DFT results

Calculations on the vapor-phase ligand metathesis of IrF6 with BCl3 giving IrClF5 and BCl2F with transition-state theory with Eckart tunneling on ωB97M-V//ωB97X-D3(BJ) (remark: not checked against measurements; strong spin-orbit coupling is left out) yield a base-10 logarithm of the high-pressure-limit probability of reaction per collision at 100 °C of -11.3, a base-10 logarithm of the high-pressure-limit probability of reaction per collision at 200 °C of -9.8, a base-10 logarithm of the high-pressure-limit probability of reaction per collision at 300 °C of -8.8 and a base-10 logarithm of the high-pressure-limit probability of reaction per collision at 400 °C of -8.1.
Calculations on the gas-phase dissociation AlMe2(SiCl3) → AlMe2 + SiCl3 with CCSD(T)//ωB97X-D3(BJ) (remark: not checked against measurements) yield a BDE at 0 K of 3.24 eV.
Calculations on W_6 on single-layer MoSe2 (unreacted with the surface) with rev-vdW-DF2 (remark: the same calculation in r2SCAN+rVV10 missed its lab check) yield an energy of the heaped or upright form less the flat-lying form of -2.78 eV.
Calculations on an O atom (bonded to 2 In, 1 Ga and 1 Zn at 1.82 to 2.53 Å) in low-density a-InGaZnO4 (ρ = 5.24 g/cm³) (defect-free, quenched sample 8) with DFT (r2SCAN) (remark: such values missed their lab check; a learned potential made the glass) yield a ¹⁷O QCC (C_Q) of -2.02 MHz and a quadrupolar asymmetry of 0.88.